Computed values

Q: What does HISS give for substitutional Si on an In site near the amorphous Al<sub>2</sub>O<sub>3</sub>/amorphous In<sub>3</sub>GaZn<sub>2</sub>O<sub>8</sub> interface (2.3 Å into the amorphous In3GaZn2O8 from interface 1) (remark: one site in one model; shallow levels aren't counted)?
A: The lowest-formation-energy charge state across the whole amorphous In<sub>3</sub>GaZn<sub>2</sub>O<sub>8</sub> band gap is 1 e.